DFT results

r2SCAN meta-GGA gives Cr₂Ir₄Rh₃ (space group #12) a plasma frequency of 3.41 eV, a Fermi velocity vF (rms) of 2.55 ×10⁵ m/s, a ρλ of 11.8 ×10⁻¹⁶ Ω m², a smallest intraband plasma frequency of 2.96 eV, a highest plasma frequency ωp in any direction of 3.76 eV and a ρλ product along the best axis of 9.95 ×10⁻¹⁶ Ω m².

r2SCAN+rVV10 shifted to the HSE06 gap gives CeK₂S₆Sc₂ (space group #12) a long-wavelength limit of the optical refractive index n∞ of 2.26, an ε∞ of 5.10, an index of refraction n for 589 nm light of 2.42, a long-wavelength birefringence of 0.241, a birefringence at a wavelength of 589 nm of 0.345 and a direct absorption onset at α = 1 μm⁻¹ of 2.82 eV.

r2SCAN meta-GGA gives BCaKO₃ (space group #194) a DOS effective mass md* of the conduction band of 0.58 m_e, an effective conduction band density of states (300 K) of 1.1e+19 cm⁻³, an energy offset of the second conduction band from the first of 1.90 eV, a hole eff. mass of 1.8 m_e, a density-of-states mass md* for holes of 2.5 m_e and an effective density of states in the valence band at 300 K of 9.9e+19 cm⁻³.

r2SCAN meta-GGA gives Mg2Rh2Zn (space group P4/mbm) a formation energy per atom of -0.44 eV atom⁻¹.

r2SCAN meta-GGA predicts that MgNaO₂Rb (space group #15) has a ⟨V_Bader⟩(Rb) of 25.2 Å³, a ⟨V_Bader⟩(Na) of 8.2 Å³, a ⟨V_Bader⟩(Mg) of 5.2 Å³ and a ⟨V_Bader⟩(O) of 20.2 Å³.

r2SCAN+rVV10 predicts that Cs3PaPu2Se6 (space group C2/m) has a cell volume per atom of 33.8 Å³ per atom.

r2SCAN meta-GGA predicts that CuInS₄Y₂ (space group #63) has a bulk-to-shear modulus ratio of 1.84, a longitudinal speed of sound of 4.74 km s⁻¹, a shear-wave speed cs of 2.66 km s⁻¹, a Debye velocity of 2.96 km s⁻¹, a Debye characteristic temperature of 311 K and a minimum phonon thermal conductivity of 0.70 W/mK.

r2SCAN meta-GGA gives Nb₈V (space group #139) a magnetic moment per atom of 0.00 μB/atom.